{"compound": "non-crystalline In–Ga–Zn oxide with [In]:[Ga]:[Zn] = 2:3:1", "system": "O atom (bonded to 2 In and 1 Ga; 2.52 Å from the defect) at an O vacancy holding one H (charge +1; as H on metal; the missing O was bonded to 2 In and 2 Ga; nearest metals Ga at 1.9 Å, Ga at 2.2 Å, In at 2.4 Å, In at 2.4 Å and Zn at 3.5 Å)", "method": "r²SCAN", "remark": "not checked against measurements; a learned potential made the glass; without the cell's charged background, about 0.2 eV higher per unit of positive charge; with the core hole its sign may differ", "initial-state O 1s binding-energy shift (relative to its element's mean in the defect-free film) [eV]": 0.29, "initial-state O 1s binding-energy shift (relative to the same atom without the defect) [eV]": 0.47}
{"compound": "low-density a-InGaZnO4 model with ρ = 5.53 g·cm⁻³", "system": "O atom (bonded to 1 In and 2 Ga; to 2 In and 2 Ga without the defect; 3.72 Å from the defect) at an O vacancy with one H 2.6 Å away (charge -1; as H on metal; the missing O was bonded to 2 In and 1 Zn; the metals nearest to the vacant site are In at 1.5 Å, In at 1.9 Å, Zn at 3.3 Å, Zn at 3.4 Å and Zn at 3.5 Å)", "method": "r²SCAN", "remark": "not checked against measurements; a learned potential made the glass; the structure isn't a minimum in HSE06; metals trap two of the electrons, and in HSE06 such forms are almost never as stable as charge +1; without the cell's charged background, about 0.2 eV higher per unit of positive charge; with the core hole its sign may differ", "initial-state O 1s binding-energy shift (relative to its element's mean in the defect-free film) [eV]": 0.25, "initial-state O 1s binding-energy shift (relative to the same atom without the defect) [eV]": -0.35}
{"compound": "amorphous In-Ga-Zn oxide (In:Ga:Zn = 3:2:1)", "system": "O atom (bonded to 1 In, 1 Ga and 2 Zn; 2.83 Å from the defect) at interstitial H (charge -1; as H on metal; nearest metals Zn at 1.7 Å, Zn at 1.8 Å, Ga at 3.1 Å, Zn at 3.1 Å and Ga at 3.2 Å)", "method": "r²SCAN", "remark": "not checked against measurements; a learned potential made the glass; usually not the lowest form at this charge; without the cell's charged background, about 0.2 eV higher per unit of positive charge; with the core hole its sign may differ", "initial-state O 1s binding-energy shift (relative to its element's mean in the defect-free film) [eV]": 0.32, "initial-state O 1s binding-energy shift (relative to the same atom without the defect) [eV]": -0.23}
{"compound": "am-Ga2O3", "system": "O atom (bonded to 3 Ga; 2.65 Å from the defect) at interstitial H (charge -1; as H on metal; nearest metals Ga at 1.6 Å, Ga at 2.5 Å, Ga at 3.0 Å, Ga at 3.2 Å and Ga at 3.3 Å)", "method": "r²SCAN", "remark": "not checked against measurements; a learned potential made the glass; usually not the lowest form at this charge; includes a lasting rearrangement of the glass; without the cell's charged background, about 0.2 eV higher per unit of positive charge; with the core hole its sign may differ", "initial-state O 1s binding-energy shift (relative to its element's mean in the defect-free film) [eV]": -0.86, "initial-state O 1s binding-energy shift (relative to the same atom without the defect) [eV]": -0.58}
{"compound": "amorphous Ga-Zn mixed oxide with a molar Ga-to-Zn ratio of 2:1", "system": "O atom (bonded to 2 Ga and 1 Zn; 2.54 Å from the defect) at an O vacancy with one H 3.5 Å away (charge -1; as H on metal; the missing O was bonded to 2 Ga and 1 Zn; the metals nearest to the vacant site are Ga at 1.3 Å, Ga at 1.8 Å, Zn at 2.1 Å, Ga at 3.2 Å and Ga at 3.5 Å)", "method": "r²SCAN", "remark": "not checked against measurements; a learned potential made the glass; metals trap two of the electrons; without the cell's charged background, about 0.2 eV higher per unit of positive charge; with the core hole its sign may differ", "initial-state O 1s binding-energy shift (relative to its element's mean in the defect-free film) [eV]": -0.27, "initial-state O 1s binding-energy shift (relative to the same atom without the defect) [eV]": -0.28}
{"compound": "amorphous In-Ga mixed oxide with a molar In-to-Ga ratio of 2:1", "system": "O atom (bonded to 1 In and 2 Ga; 3.12 Å from the defect) at an O vacancy holding one H (charge -1; as H on metal; the missing O was bonded to 1 In and 2 Ga; nearest metals Ga at 1.7 Å, Ga at 1.9 Å, In at 1.9 Å, In at 3.2 Å and In at 3.3 Å)", "method": "r²SCAN", "remark": "not checked against measurements; a learned potential made the glass; it may ionize in a larger cell; metals trap two of the electrons, and in HSE06 such forms are almost never as stable as charge +1; without the cell's charged background, about 0.2 eV higher per unit of positive charge; with the core hole its sign may differ", "initial-state O 1s binding-energy shift (relative to its element's mean in the defect-free film) [eV]": -0.15, "initial-state O 1s binding-energy shift (relative to the same atom without the defect) [eV]": 0.20}
{"compound": "amorphous In-Ga mixed oxide with a molar In-to-Ga ratio of 1:5", "system": "O atom (bonded to 1 In and 2 Ga; 3.18 Å from the defect) at interstitial H (charge +1; as a hydroxyl; nearest metals Ga at 2.3 Å, In at 2.6 Å, Ga at 2.7 Å, In at 2.9 Å and In at 2.9 Å)", "method": "r²SCAN", "remark": "not checked against measurements; a learned potential made the glass; without the cell's charged background, about 0.2 eV higher per unit of positive charge; with the core hole its sign may differ", "initial-state O 1s binding-energy shift (relative to its element's mean in the defect-free film) [eV]": 0.77, "initial-state O 1s binding-energy shift (relative to the same atom without the defect) [eV]": 0.48}
{"compound": "amorphous Ga-Zn mixed oxide with a molar Ga-to-Zn ratio of 1:1", "system": "O atom (neighbours Ga at 1.80 Å (which has 4 O), Zn at 1.93 Å (4 O), Zn at 1.93 Å (4 O); 3.3 Å from the defect) at an O vacancy holding one H (charge -1; as H on metal; the missing O was bonded to 2 Ga and 1 Zn; nearest metals Ga at 1.9 Å, Zn at 2.1 Å, Ga at 2.6 Å, Zn at 3.0 Å and Zn at 3.1 Å)", "method": "r²SCAN", "remark": "not checked against measurements; a learned potential made the glass; metals trap two of the electrons; without the cell's charged background, about 0.2 eV higher per unit of positive charge; with the core hole its sign may differ", "initial-state O 1s binding-energy shift (relative to its element's mean in the defect-free film) [eV]": -0.29, "initial-state O 1s binding-energy shift (relative to the same atom without the defect) [eV]": -0.83}
{"compound": "non-crystalline In–Ga–Zn oxide with [In]:[Ga]:[Zn] = 2:1:3", "system": "O atom (bonded to 2 In and 2 Zn; 3.72 Å from the defect) at interstitial H (charge -1; as a hydroxyl; nearest metals Ga at 2.3 Å, In at 2.7 Å, Zn at 2.7 Å, In at 2.9 Å and In at 3.0 Å)", "method": "r²SCAN", "remark": "not checked against measurements; a learned potential made the glass; the structure isn't a minimum in HSE06; it may ionize in a larger cell; metals trap two of the electrons, and in HSE06 such forms are almost never as stable as charge +1; without the cell's charged background, about 0.2 eV higher per unit of positive charge; with the core hole its sign may differ", "initial-state O 1s binding-energy shift (relative to its element's mean in the defect-free film) [eV]": -0.10, "initial-state O 1s binding-energy shift (relative to the same atom without the defect) [eV]": -0.13}
{"compound": "amorphous In-Zn oxide (In:Zn = 1:2)", "system": "O atom (bonded to 2 In and 2 Zn; to 1 In and 3 Zn without the defect; 2.90 Å from the defect) at interstitial H (charge -1; as a hydroxyl; nearest metals Zn at 2.3 Å, Zn at 2.5 Å, In at 2.6 Å, In at 2.6 Å and In at 2.8 Å)", "method": "r²SCAN", "remark": "not checked against measurements; a learned potential made the glass; it may ionize in a larger cell; metals trap two of the electrons, and in HSE06 such forms are almost never as stable as charge +1; includes a lasting rearrangement of the glass; without the cell's charged background, about 0.2 eV higher per unit of positive charge; with the core hole its sign may differ", "initial-state O 1s binding-energy shift (relative to its element's mean in the defect-free film) [eV]": -0.50, "initial-state O 1s binding-energy shift (relative to the same atom without the defect) [eV]": -0.34}
{"compound": "non-crystalline In–Ga–Zn oxide with [In]:[Ga]:[Zn] = 1:4:1", "system": "O atom (bonded to 1 In and 2 Ga; 2.87 Å from the defect) at an O vacancy holding two H (charge 0; as two H on metals; the missing O was bonded to 3 Ga; nearest metals Ga at 2.1 Å, Ga at 2.3 Å, Ga at 2.9 Å, Zn at 3.0 Å and Ga at 3.2 Å)", "method": "r²SCAN", "remark": "not checked against measurements; a learned potential made the glass; includes a lasting rearrangement of the glass; with the core hole its sign may differ", "initial-state O 1s binding-energy shift (relative to its element's mean in the defect-free film) [eV]": -0.12, "initial-state O 1s binding-energy shift (relative to the same atom without the defect) [eV]": -0.01}
{"compound": "amorphous In-Zn mixed oxide with a molar In-to-Zn ratio of 5:1", "system": "O atom (neighbours Zn at 2.00 Å (which has 4 O), In at 2.11 Å (5 O), In at 2.19 Å (6 O), In at 2.41 Å (5 O); 3.24 Å from the defect) at an O vacancy (charge 0; the missing O was bonded to 3 In; nearest metals In at 1.7 Å, In at 1.8 Å, In at 2.1 Å, In at 3.5 Å and In at 3.8 Å)", "method": "r²SCAN", "remark": "not checked against measurements; a learned potential made the glass; it may ionize in a larger cell; with the core hole its sign may differ", "initial-state O 1s binding-energy shift (relative to its element's mean in the defect-free film) [eV]": 0.25, "initial-state O 1s binding-energy shift (relative to the same atom without the defect) [eV]": 0.28}